DFT results

YMgCuP2 (P3m1)
functional: r²SCAN
nearest-neighbour bond length d(Cu–P): 2.40 Å
nearest-neighbour bond length d(Mg–P): 2.48 Å
nearest-neighbour bond length d(Y–P): 2.80 Å

cubic Ca3PCl3, at 600 K
functional: r2SCAN+rVV10
ω at 50% κph accumulation: 94 cm^-1
ω at 90% κph accumulation: 216 cm^-1

WTe2 (Pmn21)
functional: r2SCAN+SOC
remark: The undoped crystal's own electrons and holes change the coefficient by 10 μV/K or more up to 10²⁰ per cm³ at 300 K, up to 10²¹ at 600 K and up to 10²¹ at 900 K, and the second set's often at heavier doping and lower temperature too. Those values, of which some even have their sign reversed, hang on the overlap, and on giving electrons and holes the same relaxation time. r2SCAN can close a real gap. HSE06 gives these bands no gap
intrinsic c-axis conductivity normalised by the relaxation time τ at 300 K: 2.7 ×10¹⁸ per Ω m s
intrinsic c-axis conductivity normalised by the relaxation time τ at 600 K: 3.9 ×10¹⁸ per Ω m s
intrinsic c-axis conductivity normalised by the relaxation time τ at 900 K: 5.0 ×10¹⁸ per Ω m s

ThNBr (P4/nmm), at 300 K
functional: r2SCAN+rVV10
median velocity of phonons carrying heat along the worst-conducting direction: 1.1 km/s
median phonon lifetime (heat-carrying modes, minimum-κ direction): 12 ps

alpha-As2Se3
functional: HSE06+SOC
intrinsic conductivity normalised by the relaxation time τ at 900 K: 6.5e-05 ×10¹⁸ per Ω m s

BaGa2Ge2O8 (C2/c)
functional: r²SCAN
Froehlich coupling parameter of the electron polaron: 2.75
electron polaron binding energy: 125 meV
polaron-renormalized electron effective mass: 0.72 mₑ
effective LO phonon energy ħω_LO: 44 meV

Dy4NiGa12 (Im-3m)
functional: r²SCAN
electron-phonon resistivity at 300 K: 26.0 μΩ-cm

As2Te5 (C2/m)
functional: HSE06+SOC
intrinsic thermopower along the most conductive direction at 300 K: 31 μV/K
intrinsic thermopower along the most conductive direction at 600 K: -7 μV/K
intrinsic thermopower along the most conductive direction at 900 K: -40 μV/K
intrinsic thermopower along the second most conductive direction at 300 K: 16 μV/K
intrinsic thermopower along the second most conductive direction at 600 K: 21 μV/K
intrinsic thermopower along the second most conductive direction at 900 K: 0 μV/K